MgGe2ZnO4 (space group Pmm2) by r2SCAN+D3(BJ) -> direction-averaged hole mass mh (harmonic mean) 0.450 m0
AlGaPbBr6 (space group R3), uniaxial strain ε = +0.5% along [11-20] by r2SCAN+D3(BJ) -> direction-averaged hole mass mh (harmonic mean) 1.180 m0, energy difference ΔE with respect to the unstrained lattice 0.017 meV/atom, uniaxial normal stress (compression negative) 0.066 GPa
AlGaP2Te4Se4 (space group P1), uniaxial strain ε = +1% along [100] by hybrid DFT (HSE06) (remark: doubtful) -> direction-averaged hole mass mh (harmonic mean) 0.545 m0
C10H6Tl2F4N4 (space group C2/m), 3 GPa by rVV10 (remark: doubtful) -> direction-averaged hole mass mh (harmonic mean) 2.206 m0
CaRuO4 (space group I41/amd) by DFT (r2SCAN) -> direction-averaged hole mass mh (harmonic mean) 3.324 m0, highest spin magnetic moment among all atomic sites 1.072 Bohr magnetons
cubic calcium metasilicate perovskite by DFT (PBEsol) -> direction-averaged hole mass mh (harmonic mean) 0.858 m0
KAuS2O8 (space group P-1) by DFT-LDA (remark: doubtful) -> direction-averaged hole mass mh (harmonic mean) 3.140 m0
hexagonal ZnIn2S4 (space group P-3m1) by r2SCAN+D3(BJ) -> direction-averaged hole mass mh (harmonic mean) 2.495 m0
Mg2RuH6 (space group Fm-3m), 3 GPa by DFT (PBEsol) (remark: doubtful) -> direction-averaged hole mass mh (harmonic mean) 8.423 m0
Mg4CdHgS6 (space group P1) by BLYP+D3 (remark: doubtful) -> direction-averaged hole mass mh (harmonic mean) 0.608 m0
Rb2Al2BiAsH2 (space group Pm), uniaxial strain ε = -0.8% along [010] by DFT (r2SCAN) (remark: doubtful) -> direction-averaged hole mass mh (harmonic mean) 0.282 m0
CsRb2AsO4 (space group I-42m) by DFT (r2SCAN) (remark: doubtful) -> direction-averaged hole mass mh (harmonic mean) 4.121 m0
Sr2BiSbO6 (space group R-3), 8 GPa by PBEsol+D3 (remark: doubtful) -> direction-averaged hole mass mh (harmonic mean) 1.198 m0
C20H14S2 (space group P21/c), at 1 GPa by TASK -> direction-averaged hole mass mh (harmonic mean) 2.521 m0
HfIn2F8 (space group C2/m) by MGGAC -> direction-averaged hole mass mh (harmonic mean) 1.671 m0
MgV2S4 (space group Pnnm), in the unit cell of MgNb2S4 by SOGGA (remark: doubtful: the gap is so narrow that the bands may be inverted) -> direction-averaged hole mass mh (harmonic mean) 0.935 m0
C6H2F4O2 (space group P21/c) by HSE06+D3(BJ) (remark: doubtful) -> direction-averaged hole mass mh (harmonic mean) 3.314 m0
Ag2CuPS4 (space group Aem2) by DFT (r2SCAN) -> direction-averaged hole mass mh (harmonic mean) 0.959 m0, configurational energy (I-4 ordering taken as zero) 1.816 meV/atom
C12H12S4 (space group P21/c), at 3 GPa by r2SCAN+D4 -> direction-averaged hole mass mh (harmonic mean) 0.660 m0
titanite-type CaGe2O5 (space group C2/c), +2.4% biaxial strain parallel to (100) by DFT (r2SCAN) -> direction-averaged hole mass mh (harmonic mean) 2.925 m0, energy difference ΔE with respect to the unstrained lattice 12.33 meV/atom, average in-plane normal stress (+ tensile, − compressive) 7.340 GPa
Cs3H2F (space group I4/mmm) by mTASK -> direction-averaged hole mass mh (harmonic mean) 1.412 m0
ilmenite-type magnesium metagermanate, uniaxial strain ε = -1.5% along [1-100] by DFT (r2SCAN) -> direction-averaged hole mass mh (harmonic mean) 1.583 m0, energy difference ΔE with respect to the unstrained lattice 2.332 meV/atom, uniaxial normal stress (compression negative) -4.821 GPa
Mg3Pb3Se2Te4 (space group P3m1) by DFT (PBEsol) -> direction-averaged hole mass mh (harmonic mean) 0.695 m0
chromium(II) oxide (space group P42/mmc), -0.8% biaxial strain parallel to (001) by DFT (PBEsol) (remark: doubtful) -> direction-averaged hole mass mh (harmonic mean) 6.290 m0